Simulation summary

Within transition-state theory on r2SCAN+rVV10, the reaction AcOH → OAc* + H* (by O-H scission; AcOH = acetic acid) on clean W(110) (1.13 nm² periodic slab, gas held at 10 Pa) (remark: this method missed its lab check on sticking probabilities; with estimated vibrations) is found to have a log10 of the reverse rate constant in s⁻¹ at 250 °C of -3.5 and a log10 γ (γ = reaction probability per collision) at 250 °C of 0.0.
The reaction O-H* + MoO2Cl2 → O-MoO2Cl* + HCl at a full inhibitor layer of 2,2,6,6-tetramethyl-3,5-heptanedione (enol) (bound by Hthd + OH* → C11H19O2* + H2O; 1.8 per nm²) on amorphous Al2O3 with 7.2 OH per nm² (1.11 nm² cell, gas at 10 Pa) was studied in transition-state theory on rev-vdW-DF2//r2SCAN+rVV10 (remark: not checked against measurements; one patch of a glass that a learned potential made; the slab has a lower form; with estimated vibrations), where its log10 of the reverse rate constant in s⁻¹ at 400 °C equals 10.2.
The reaction O-H* + Ru(tmm)(CO)3 → O-Ru(CO)3(tmm·H)* (Ru(tmm)(CO)3 = tricarbonyl(trimethylenemethane)ruthenium) at a full inhibitor layer of butylphosphonic acid (bound by BuPO3H2 + OH* → PC4H10O3* + H2O; 3.3 per nm²), less one molecule per cell, on amorphous HfO2 with 6.7 OH per nm² (1.19 nm² cell, gas at 10 Pa) was studied in transition-state theory on optB88-vdW//r2SCAN+rVV10 (remark: not checked against measurements; a product has no bond to the surface, and might desorb; from a constrained structure, not a true saddle; one patch of a glass that a learned potential made; the true top may be higher; with estimated vibrations), where its log10 of the reverse rate constant in s⁻¹ at 250 °C equals 5.1.
The reaction Ru(EtCp)2 → C14H17Ru* + H* (by C-H scission; Ru(EtCp)2 = bis(ethylcyclopentadienyl)ruthenium) at a full inhibitor layer of chlorotrimethylsilane (bound by SiMe3Cl → SiC3H8Cl* + ½ H2; 1.9 per nm²) on bare Ru(0001) (1.57 nm² cell, gas at 10 Pa) was studied in transition-state theory on r2SCAN+rVV10 (remark: not checked against measurements; an unconfirmed saddle; other bonds change too; the inhibitors move aside, over an unknown barrier; with estimated vibrations), where its log10 of the reverse rate constant in s⁻¹ at 250 °C equals 13.0 and its log10 γ (γ = reaction probability per collision) at 250 °C equals 0.0.